First-principles data

rhombohedral HfMgN2 [No. 166] | DFT-HSE06 | calculated direct band gap 3.517 eV
tetragonal AgCl4In [No. 82], at 1.5 GPa | DFT-HSE06 (remark: without LO-TO splitting) | top zone-centre optical mode 322 cm^-1
monoclinic CaF6Te [No. 12] | DFT-HSE06 (remark: without LO-TO splitting) | top zone-centre optical mode 580 cm^-1
hexagonal STa [No. 187] | DFT-HSE06 | density of states within about 0.2 eV of the Fermi energy 0.482 states/eV per atom | ⟨v_F⟩ 8.066 10⁵ m/s
Ti3TaZn2 [P-3m1] | DFT-r2SCAN (remark: doubtful) | phonon-limited basal-plane resistivity at 300 K 131.4 μΩ·cm | c-axis electron-phonon resistivity at 300 K 96.81 μΩ·cm | dimensionless electron–phonon coupling λ_el-ph 0.850 | electron mean free path at 300 K 1.228 nm
Bi4Te4I3Cl [Cm] | SCAN0 | calculated bandgap 2.26 eV
rhombohedral Sb2SeZn [No. 160] | r2SCAN+D3(BJ) | volume 28.6 Å^3/atom
δ-Al3Ni2 [No. 164] | DFT-r2SCAN (remark: without LO-TO splitting) | top zone-centre optical mode 389 cm^-1
orthorhombic Mo2NTa [No. 65] | DFT-r2SCAN | wavenumber of the lowest-lying optical phonon at the Brillouin zone centre (negative if imaginary) 98.19 cm^-1
rhombohedral BeCdSe4Zn2 [No. 160] | MGGAC | average electron effective mass 0.20 mₑ
Rb4AlGa3Si2Ge2 [Imm2] | DFT-r2SCAN (remark: doubtful) | average electron effective mass 0.26 mₑ
monoclinic K2N9Na [No. 12] | AM05 | average electron effective mass 1.59 mₑ
Pb2Mn2S3Te [Pm] | DFT-HSE06 | volume 28.1 Å^3/atom
trigonal HfS4Se2Zr2 [No. 164] | optB88-vdW | volume 23.4 Å^3/atom
orthorhombic IrO4Pd [No. 65] | LDA+SOC | net magnetic moment μ 0.00 μB per atom
cubic Co3NPt [No. 221], -2% biaxial strain in the (001) plane | DFT-PBEsol | net magnetic moment μ 0.97 μB per atom
rhombohedral AsGa3InP3 [No. 160], -1% biaxial strain in the (0001) plane | DFT-HSE06 | calculated bandgap 1.19 eV
orthorhombic Au4KNaRb2S2Se2 [No. 44] | DFT-HSE06 | D_calc 5.496 g cm⁻³ | average nearest-neighbor distance 2.645 Å | lattice parameter a 6.552 Å | b-axis length 13.22 Å | unit-cell parameter c 8.669 Å | mean K–neighbor distance (13 nearest neighbors) 3.728 Å
monoclinic ordered Ge1.5Sn1.5C [No. 8] | PET-OMat-S (machine-learned potential) (remark: without LO-TO splitting) | top zone-centre optical mode 569 cm^-1
orthorhombic Ge2La2ScZr [No. 71], at 2 GPa | PET-OMAD-S (machine-learned potential) | wavenumber of the lowest-lying optical phonon at the Brillouin zone centre (negative if imaginary) 74.65 cm^-1
monoclinic CaO8SnSrTi2 [No. 8] | vdW-DF-cx (remark: doubtful: it includes the strain energy of another functional's geometry) | E_form -2.95 eV atom⁻¹
hexagonal AgGaHf [No. 187] | PBEsol+SOC | calculated bandgap 0.00 eV
BeZn4S3Te2 [R3m], -2% biaxial strain in the (10-10) plane | DFT-HSE06 | unit-cell parameter c 47.97 Å | D_calc 4.726 g cm⁻³ | average nearest-neighbor distance 2.359 Å | minimum first-shell coordination distance d_min of Zn 2.301 Å | maximum distance from Zn to its first-shell neighbors 2.577 Å | strain along the (10-10) plane normal 2.140 %
monoclinic AuLiPbTe2 [No. 13] | N12 | hole effective mass (harmonic mean over directions) 0.450 mₑ